Computed values

Task: estimate the LDA result for Pt4NiCd (P4/mmm, tetragonal).
Answer: E_form -0.12 eV atom⁻¹

Task: estimate the GGA-PBEsol result for Zn7Se5Te2 (R3m, rhombohedral).
Answer: E_form -0.57 eV atom⁻¹

Task: estimate the r2SCAN+D3(BJ) result for C4H4I2HgN2 (C2/c).
Answer: E_form -0.08 eV atom⁻¹

Q: What does GGA-PBEsol give for HfFe4Zr (F-43m, cubic)?
A: The E_form is -0.34 eV atom⁻¹.

Task: estimate the PET-OMat-S (machine-learned potential) result for FeCdGa5 (Ama2).
Answer: E_form 0.01 eV atom⁻¹

Q: What does TPSS give for RhSn (C2/m) (remark: doubtful: it includes the strain energy of another functional's geometry)?
A: The E_form is -0.49 eV atom⁻¹.

Q: What does WC give for Ba5Sb2OSe (P4/mmm) (remark: doubtful: it includes the strain energy of another functional's geometry)?
A: The E_form is -1.61 eV atom⁻¹.

Task: estimate the SevenNet-l3i5 (machine-learned potential) result for CrNi3Se2S2 (Cmm2, orthorhombic).
Answer: E_form -0.44 eV atom⁻¹

Task: estimate the r²SCAN result for Mn5P3 (I4/mcm, tetragonal).
Answer: E_form -0.46 eV atom⁻¹

Task: estimate the TM result for Ti2NbWC3 (Cm, monoclinic) (remark: doubtful: it includes the strain energy of another functional's geometry).
Answer: E_form -0.71 eV atom⁻¹

Q: What does HSE06+D3(BJ) give for NbWS3Se (P3m1, trigonal)?
A: The E_form is -1.03 eV atom⁻¹.

Task: estimate the r2SCAN+rVV10 result for TiMnTe4 (P-3m1).
Answer: E_form -0.61 eV atom⁻¹

Task: estimate the GGA-PBEsol result for Ti4MnAg3 (P4/mmm, tetragonal).
Answer: E_form -0.06 eV atom⁻¹

Task: estimate the LDA result for HfTaCSi (R3m, rhombohedral).
Answer: E_form -0.61 eV atom⁻¹

Task: estimate the BEEF-vdW result for GaAl6P4As3 (R3m, rhombohedral) (remark: doubtful: it includes the strain energy of another functional's geometry).
Answer: E_form -0.54 eV atom⁻¹

Q: What does GGA-PBEsol give for Pd5PbSb (P4/mmm)?
A: The E_form is -0.35 eV atom⁻¹.

Task: estimate the MS0 result for MgZrNi (P-62m, hexagonal).
Answer: E_form -0.20 eV atom⁻¹

Q: What does GGA-PBEsol give for Pb2ZrO6 (P-3m1, trigonal)?
A: The E_form is -1.72 eV atom⁻¹.

Task: estimate the SevenNet-l3i5 (machine-learned potential) result for Fe5GaAl4 (P4/mmm, tetragonal).
Answer: E_form -0.33 eV atom⁻¹

Task: estimate the PET-OMat-S (machine-learned potential) result for MgTaCoAu (P4mm, tetragonal).
Answer: E_form -0.19 eV atom⁻¹

Q: What does GGA-PBEsol give for CsGa6 (Pm-3m, cubic)?
A: The E_form is 0.01 eV atom⁻¹.

Q: What does rev-vdW-DF2 give for TeAsCl (P3m1, trigonal)?
A: The E_form is -0.41 eV atom⁻¹.

Q: What does PBEsol+D3 give for CsKZn2P2 (P-3m1)?
A: The E_form is -0.44 eV atom⁻¹.

Q: What does r2SCAN+SOC give for TaNb2Si3Ge3 (C2, monoclinic)?
A: The E_form is -0.37 eV atom⁻¹.

Q: What does HSE give for TaCu5 (P4/mmm) (remark: doubtful: it includes the strain energy of another functional's geometry)?
A: The E_form is 0.10 eV atom⁻¹.

Q: What does r²SCAN give for Mn3Sn (Pm-3n) (remark: not the ground state)?
A: The E_form is -0.01 eV atom⁻¹.

Task: estimate the HSE result for HfTa2Fe3 (P4/mmm) (remark: doubtful: it includes the strain energy of another functional's geometry).
Answer: E_form 0.13 eV atom⁻¹

Task: estimate the r²SCAN result for CuAl5Se8 (F-43m, cubic).
Answer: E_form -0.91 eV atom⁻¹

Q: What does GGA-PBEsol give for anatase TiO2 (I4_1/amd, tetragonal)?
A: The E_form is -3.16 eV atom⁻¹.
As measured, TiO2 (I41/amd) has a formation enthalpy of -939.7 kJ/mol (anatase, 298 K).

Task: estimate the SG4 result for Cu3Sn (P6_3/mmc, hexagonal).
Answer: E_form -0.07 eV atom⁻¹
Measurements on Cu3Sn (ε) find a formation enthalpy of -30 kJ/mol, or -0.0777 eV/atom.

Q: What does GGA-PBEsol give for Hf3Zr3Ta2N2 (Fmmm)?
A: The E_form is -0.73 eV atom⁻¹.

Task: estimate the SCAN result for NaLuRhSb (P-43m, cubic) (remark: doubtful: it includes the strain energy of another functional's geometry).
Answer: E_form -0.52 eV atom⁻¹